Computed values

Formula, Space group, Theory, Maximum atomic magnetic moment μ_max [μB], Saturation magnetic polarisation Js [T], "Lowest energy among non-FM spin configurations, referenced to FM [meV per magnetic atom]"
Fe2CrO6, C2, r2SCAN+U, 3.56, 0.00, -289